Calculated properties

Nb_3 cluster on the clean TiC(100) surface (lowest-energy geometry found, no chemical reaction with the support) was studied in RPBE (remark: the same calculation in r2SCAN+rVV10 missed its lab check; rests on an intact structure that is metastable against reacting with the surface), where its E$_{b}$/n relative to isolated adatoms (positive = attractive) equals 0.79 eV, its detachment energy of one atom to an isolated adatom equals 1.48 eV, its excess energy per atom relative to the bulk metal equals 1.33 eV and its cohesive energy per atom of the adsorbed cluster, including its bonding to the surface, vs. free atoms (positive = bound) equals 5.06 eV.

Within HISS, a near-interface V_O–H defect in the a-SiO$_{2}$/β-Ga$_{2}$O$_{3}$($\bar{2}$01) stack (depth 1.0 Å in β-Ga$_{2}$O$_{3}$ (from interface 1)) (remark: one site in one model; a nearby site is lower; a lower state of another sort isn't counted; the passivant doesn't stay bonded at the defect; includes a wider rearrangement of the stack; its depth differs with its charge; not checked against measurements) is found to have a passivation reaction energy (negative if exothermic) exchanging atoms with H2 molecules (Fermi level at mid-gap of β-Ga2O3) of -2.45 eV.